P42/nmc-phase ZrO2 with 3.12% Sr cation substitution, charge-compensated by vacancies on 1.56% of O sites, plus uncompensated vacancies on another 3.12% of O sites, zero pressure, one Zr31SrO61 SQS
functional: r2SCAN
remark: not checked against measurements; the tetragonal cell is distorted, and is tetragonal only on average; the atoms moved further after the cell was relaxed, which leaves some stress
shortest pseudocubic lattice parameter: 5.109 angstrom
pseudocubic lattice parameter bpc, with apc ≤ bpc ≤ cpc: 5.115 angstrom
longest pseudocubic lattice parameter: 5.208 angstrom

monoclinic Ga2O3, complex of Be on the Ga site and Ge on the Ga site, charge 0, on the Ga site with 4 O at 1.84 to 1.87 Å, atom: Be with 4 O at 1.64 to 1.78 Å, part of the defect
functional: r2SCAN
ground-state Bader charge of Be: 1.75 e